First-principles data

TASK on r2SCAN geometries gives Si3Ge (P-4m2) with a substitutional Bi concentration of 1.9×10²⁰/cm³ (0.521% of Si lattice sites) (ordered alloy, periodic neutral dopants, site beside 2 Si and 2 Ge, undoped r2SCAN lattice, site symmetry mm2, no SOC) (remark: the same calculation in HSE06 missed its lab check; another form is close in energy, and other methods may prefer it) a calculated change in the band gap on doping (between the host-like band edges) of -0.017 eV.

HSE06 on r2SCAN+rVV10 geometries gives WSe2 (2H polytype, P63/mmc) containing 6.7×10²⁰ Os atoms per cm³ on 4.17% of its W lattice sites (no SOC, bulk layered, periodic neutral dopants at the undoped r2SCAN+rVV10 lattice constants, mm2 site) (remark: not checked against measurements; other states lie between the host-like edges) a calculated change in the band gap on doping (between the host-like band edges) of 0.047 eV and a calculated gap between the doped cell's filled and empty bands (at the sampled k-points) of 0.891 eV.

HSE06 on r2SCAN+rVV10 geometries predicts that WS2 (2H polytype, P63/mmc) containing 5.7×10²⁰ V atoms per cm³ on 3.12% of its W lattice sites (bulk layered structure, periodically repeated neutral impurities, r2SCAN+rVV10 lattice of the pure host, spin-orbit coupling not included) (remark: this method missed its lab check) has a calculated change in the band gap on doping (between the host-like band edges) of -0.094 eV.

TASK on r2SCAN geometries gives InSb:Bi (F-43m, N_Bi = 2.3×10²⁰ cm⁻³, 1.56% of Sb sites) (neutral dopants in a periodic supercell, lattice constants fixed at the undoped r2SCAN+rVV10 values, without SOC) (remark: the same calculation in HSE06 missed its lab check) a calculated change in the band gap on doping (between the host-like band edges) of -0.024 eV.

DFT-r2SCAN predicts that GaN:Sn (P63mc, [Sn] = 1.2×10²¹ cm⁻³, 2.78% of N sites) (periodically repeated neutral dopants, lattice constants fixed at the undoped r2SCAN values, no SOC) (remark: not checked against measurements) has a calculated change in the band gap on doping (between the host-like band edges) of 0.187 eV.

DFT-r2SCAN predicts that AlSb:Cd (F-43m, N_Cd = 5.4×10²⁰ cm⁻³, 3.12% of Al sites) (neutral dopants in a periodic supercell, lattice constants fixed at the undoped r2SCAN+rVV10 values, without SOC) (remark: the same calculation in HSE06 missed its lab check) has a calculated change in the band gap on doping (between the host-like band edges) of -0.059 eV.

DFT-r2SCAN predicts that ZnO:Ce (P63mc, [Ce] = 1.2×10²¹ cm⁻³, 2.78% of Zn sites) (neutral-dopant supercell, cell held at the pristine r2SCAN lattice, mirror-only site symmetry, spin-orbit coupling omitted) (remark: the same calculation in HSE06 missed its lab check; another form is close in energy, and other methods may prefer it) has a calculated change in the band gap on doping (between the host-like band edges) of 0.046 eV.

TASK on r2SCAN geometries predicts that In-substituted cubic ZnS (F-43m) ([In] = 4.0×10²⁰ cm⁻³, 1.56% of Zn sites) (periodically repeated neutral dopants, lattice constants fixed at the undoped r2SCAN values, no SOC) (remark: not checked against measurements; other states lie between the host-like edges) has a calculated change in the band gap on doping (between the host-like band edges) of -0.089 eV.

HSE06 on r2SCAN geometries predicts that GaP:C (F-43m, N_C = 7.7×10²⁰ cm⁻³, 3.12% of P sites) (periodically repeated neutral dopants, lattice constants fixed at the undoped r2SCAN values, no SOC) (remark: this method missed its lab check) has a calculated change in the band gap on doping (between the host-like band edges) of -0.022 eV.

DFT-r2SCAN predicts that SnO2 (P42/mnm) with I on 3.12% of the O sites (1.7×10²¹ cm⁻³) (periodic array of neutral dopants, at the undoped r2SCAN lattice, site symmetry m, no spin-orbit coupling) (remark: the same calculation in HSE06 missed its lab check; the host is distorted throughout the cell; another form is close in energy, and other methods may prefer it) has a calculated change in the band gap on doping (between the host-like band edges) of 0.268 eV.

TASK on r2SCAN geometries predicts that GaN (P63mc) with Ti on 6.25% of the Ga sites (2.7×10²¹ cm⁻³) (periodic array of neutral dopants, at the undoped r2SCAN lattice, site symmetry m, no spin-orbit coupling) (remark: the same calculation in HSE06 missed its lab check; another form is close in energy, and other methods may prefer it; dopant states pin the Fermi level, so the carrier count is an estimate) has a calculated change in the band gap on doping (between the host-like band edges) of 0.211 eV.

LAK on r2SCAN geometries predicts that BAs:Te (F-43m, N_Te = 5.7×10²⁰ cm⁻³, 1.56% of As sites) (periodically repeated neutral dopants, lattice constants fixed at the undoped r2SCAN values, no SOC) (remark: the same calculation in HSE06 missed its lab check) has a calculated change in the band gap on doping (between the host-like band edges) of -0.035 eV.

LAK on r2SCAN geometries gives Zn2SnO4 (P4122) with Ta at 1.5×10²¹ cm⁻³ on 12.5% of Sn sites (periodically repeated neutral dopants, lattice constants fixed at the undoped r2SCAN values, no SOC) (remark: the same calculation in HSE06 missed its lab check) a calculated change in the band gap on doping (between the host-like band edges) of 0.156 eV.

LAK on r2SCAN geometries predicts that Br_S-doped wurtzite CdS (P63mc, 2.78% of S sites, 5.5×10²⁰ cm⁻³) (neutral dopants in a periodic supercell, lattice constants fixed at the undoped r2SCAN+rVV10 values, without SOC) (remark: the same calculation in HSE06 missed its lab check) has a calculated change in the band gap on doping (between the host-like band edges) of -0.014 eV.

TASK on r2SCAN geometries predicts that monoclinic β-Ga2O3 (C2/m) with 4.17% of the Ga atoms replaced by Ta (1.6×10²¹ cm⁻³) (periodic supercell, dopant charge state q = 0, site next to 6 O, undoped r2SCAN cell parameters, site point group m, SOC not included) (remark: the same calculation in HSE06 missed its lab check; dopant states pin the Fermi level, so the carrier count is an estimate) has a calculated change in the band gap on doping (between the host-like band edges) of 0.127 eV.

DFT-r2SCAN predicts that chlorine-doped TiO2 in the anatase (I41/amd) structure (Cl on 0.781% of O sites, 4.6×10²⁰ Cl atoms per cm³) (neutral-dopant supercell, cell held at the pristine r2SCAN lattice, mirror-only site symmetry, spin-orbit coupling omitted) (remark: the same calculation in HSE06 missed its lab check; another form is close in energy, and other methods may prefer it) has a calculated change in the band gap on doping (between the host-like band edges) of 0.052 eV.

LAK on r2SCAN geometries predicts that P63mc 4H-SiC with 2.78% O occupancy of the Si sublattice (1.3×10²¹ cm⁻³) (supercell with periodic neutral dopants, hexagonal site, 4 nearest-neighbour C, lattice vectors of the undoped host (r2SCAN), site symmetry m, scalar-relativistic (no SOC)) (remark: not checked against measurements; another form is close in energy, and other methods may prefer it; other states lie between the host-like edges) has a calculated change in the band gap on doping (between the host-like band edges) of 0.097 eV.

TASK on r2SCAN geometries gives GaAlAs2 (P-4m2) with a substitutional Mg concentration of 3.4×10²⁰/cm³ (3.12% of Ga lattice sites) (ordered alloy, neutral dopants in a periodic supercell, undoped r2SCAN lattice parameters, without SOC) (remark: the same calculation in HSE06 missed its lab check) a calculated change in the band gap on doping (between the host-like band edges) of 0.011 eV.

DFT-r2SCAN gives InP:As (F-43m, N_As = 6.1×10²⁰ cm⁻³, 3.12% of P sites) (neutral dopants in a periodic supercell, lattice constants fixed at the undoped r2SCAN+rVV10 values, without SOC) (remark: the same calculation in HSE06 missed its lab check) a calculated change in the band gap on doping (between the host-like band edges) of -0.015 eV.

HSE06 on r2SCAN geometries gives α-Ga2O3:F (R-3c) with F_O on 2.08% of O sites, 1.3×10²¹ cm⁻³ (periodically repeated neutral dopants, lattice constants fixed at the undoped r2SCAN values, no SOC) (remark: this method missed its lab check) a calculated change in the band gap on doping (between the host-like band edges) of -0.180 eV.

TASK on r2SCAN geometries predicts that InP (F-43m) with Y on 3.12% of the In sites (6.1×10²⁰ cm⁻³) (periodic array of neutral dopants, at the undoped r2SCAN+rVV10 lattice, no spin-orbit coupling) (remark: the same calculation in HSE06 missed its lab check) has a calculated change in the band gap on doping (between the host-like band edges) of 0.108 eV.

r2SCAN on r2SCAN+rVV10 geometries predicts that substitutionally V-doped HfS2 (P-3m1, 4.17% of Hf sites, 6.2×10²⁰ cm⁻³) (bulk layered structure, periodically repeated neutral impurities, r2SCAN+rVV10 lattice of the pure host, spin-orbit coupling not included) (remark: not checked against measurements) has a calculated change in the band gap on doping (between the host-like band edges) of -0.012 eV.

LAK on r2SCAN geometries predicts that InGaZnO4 (R3m) with Ta on 11.1% of the Zn sites (1.4×10²¹ cm⁻³) (crystal with Ga and Zn in separate layers, periodic array of neutral dopants, at the undoped r2SCAN lattice, site symmetry m, no spin-orbit coupling) (remark: the same calculation in HSE06 missed its lab check; another form is close in energy, and other methods may prefer it) has a calculated change in the band gap on doping (between the host-like band edges) of 0.144 eV.

HSE06 on r2SCAN geometries gives Ge (Fd-3m) with V on 1.56% of the Ge sites (6.8×10²⁰ cm⁻³) (periodic array of neutral dopants, at the undoped r2SCAN lattice, no spin-orbit coupling, conduction band edge taken at L) (remark: this method missed its lab check; the band edge that is followed isn't the host's outermost in this method) a calculated change in the band gap on doping (between the host-like band edges) of 0.142 eV.

TASK on r2SCAN geometries predicts that Fd-3m Si_(1−x)Ti_x with x = 0.781% (3.9×10²⁰ substitutional Ti atoms per cm³) (periodically repeated neutral dopants, lattice constants fixed at the undoped r2SCAN values, no SOC) (remark: the same calculation in HSE06 missed its lab check) has a calculated change in the band gap on doping (between the host-like band edges) of -0.037 eV.

DFT-r2SCAN predicts that cubic BN (F-43m) with Sn on 1.56% of the B sites (1.3×10²¹ cm⁻³) (periodic array of neutral dopants, at the undoped r2SCAN lattice, no spin-orbit coupling) (remark: the same calculation in HSE06 missed its lab check) has a calculated change in the band gap on doping (between the host-like band edges) of -0.089 eV.

DFT-r2SCAN gives 3C-SiC (F-43m) with O on 3.12% of the C sites (1.5×10²¹ cm⁻³) (periodic array of neutral dopants, at the undoped r2SCAN lattice, site symmetry 3m, no spin-orbit coupling) (remark: the same calculation in HSE06 missed its lab check; another form is close in energy, and other methods may prefer it) a calculated change in the band gap on doping (between the host-like band edges) of 0.007 eV.

DFT-r2SCAN gives Se-doped In2O3 (Ia-3, 9.5×10²⁰ cm⁻³, 2.08% of O sites substituted) (periodically repeated neutral dopants, lattice constants fixed at the undoped r2SCAN values, no SOC) (remark: the same calculation in HSE06 missed its lab check; other states lie between the host-like edges) a calculated change in the band gap on doping (between the host-like band edges) of 0.108 eV.

LAK on r2SCAN geometries predicts that thallium-doped 4H-SiC (P6_3mc) with [Tl_C] = 7.6×10²⁰ cm⁻³ (1.56% of that sublattice) (uncharged dopants in a regular array, each on a hexagonal site next to 4 silicon atoms, r2SCAN lattice as before doping, 3m symmetry at the dopant, SOC ignored) (remark: not checked against measurements; another form is close in energy, and other methods may prefer it) has a calculated change in the band gap on doping (between the host-like band edges) of 0.107 eV.

r2SCAN on r2SCAN+rVV10 geometries gives the 2H polytype of MoS2 (P63/mmc) with tellurium replacing 6.25% of the sulfur (2.3×10²¹ dopant atoms per cm³) (bulk layered structure, periodically repeated neutral impurities, r2SCAN+rVV10 lattice of the pure host, spin-orbit coupling not included) (remark: the same calculation in HSE06 missed its lab check; other states lie between the host-like edges) a calculated change in the band gap on doping (between the host-like band edges) of -0.111 eV.

DFT-r2SCAN predicts that α-Ga2O3 (R-3c) with Ti on 3.12% of the Ga sites (1.3×10²¹ cm⁻³) (periodic array of neutral dopants, at the undoped r2SCAN lattice, site symmetry 1, no spin-orbit coupling) (remark: the same calculation in HSE06 missed its lab check; another form is close in energy, and other methods may prefer it; dopant states pin the Fermi level, so the carrier count is an estimate) has a calculated change in the band gap on doping (between the host-like band edges) of 0.121 eV.

HSE06 on r2SCAN geometries predicts that Si3Ge (P-4m2) with P on 1.04% of the Si sites (3.8×10²⁰ cm⁻³) (ordered alloy, periodic array of neutral dopants, site beside 4 Si, at the undoped r2SCAN lattice, site symmetry -42m, no spin-orbit coupling) (remark: this method missed its lab check; another form is close in energy, and other methods may prefer it) has a calculated change in the band gap on doping (between the host-like band edges) of -0.012 eV.